Computed values

## barium indium niobate (Ba2InNbO6) (P4/mmm), +1% biaxial (001) strain at constant perpendicular cell length
SevenNet-l3i5 (machine-learned potential) results
E_strain: 3.076 meV per atom
⟨σ_∥⟩ (tension positive): 3.198 GPa

## Mn-Co-Ni compound MnCoNi6 (P4/mmm), uniaxial [001] strain of -1.5%
SevenNet-l3i5 (machine-learned potential) results
E_strain: 1.053 meV per atom
uniaxial normal stress (compression negative): -1.987 GPa

## LaPt2Si (lanthanum platinum silicide) (R-3m), ε = +2% along [11-20], all other strain components zero
PET-MAD-S 1.6 (machine-learned potential) results
E_strain: 5.332 meV per atom
uniaxial normal stress (compression negative): 4.128 GPa

## ZrRuN2 (zirconium ruthenium nitride) (R-3m), +2% biaxial (0001) strain at constant perpendicular cell length
PET-OMAD-S+D3(BJ) (machine-learned potential) results
E_strain: 20.19 meV per atom
⟨σ_∥⟩ (tension positive): 14.57 GPa

## Ga4Se3S (P3m1), biaxial ε_∥ = +1%, (0001) plane
SevenNet-0+D3(BJ) (machine-learned potential) results
E_strain: 1.405 meV per atom
⟨σ_∥⟩ (tension positive): 0.923 GPa

## GeSi4C4Sn (P3m1), biaxial ε_∥ = +0.75%, (0001) plane
rev-vdW-DF2 results
E_strain: 1.946 meV per atom
⟨σ_∥⟩ (tension positive): 3.049 GPa

## Pb2HfZrO6 (lead hafnium zirconium oxide) (I4mm), biaxial ε_∥ = -1%, (110) plane
PET-OMat-S (machine-learned potential) results
E_strain: 2.315 meV per atom
⟨σ_∥⟩ (tension positive): -2.599 GPa

## Hf-Ga-Sn compound Hf5GaSn3 (P6_3/mcm), uniaxial [1-100] strain of -1.5%
MACE-MPA-0 (machine-learned potential) results
E_strain: 3.012 meV per atom
uniaxial normal stress (compression negative): -3.122 GPa

## rubidium bromide (RbBr) (Pm-3m), sheared by +2.25% between the [001] and [110] axes
r2SCAN results
E_strain: 0.427 meV per atom
shear stress σ_s: 0.173 GPa

## Ta-Al compound TaAl5 (R-3c), uniaxial [0001] strain of +0.75%
PBEsol results
remark: doubtful
E_strain: 0.731 meV per atom

## AuCu3Sn4 (C2/m), +1.6% biaxial strain in the (001) plane
CHGNet 0.3.0 (machine-learned potential) results
E_strain: 1.353 meV per atom
⟨σ_∥⟩ (tension positive): 0.735 GPa

## CdSn4S5 (cadmium tin sulfide) (I4/mmm), biaxial ε_∥ = +1.5%, (001) plane
PBEsol results
E_strain: 4.229 meV per atom
⟨σ_∥⟩ (tension positive): 1.980 GPa